Simulation summary

With PET-MAD-S 1.6 (machine-learned potential), we obtain for RbCdBiI6 [P312] (at 1.5 GPa) a volume of 42.4 Å³ per atom.
Calculations on F2IK [P63/mmc] with vdW-DF3-opt1 yield a volume of 24.9 Å³ per atom.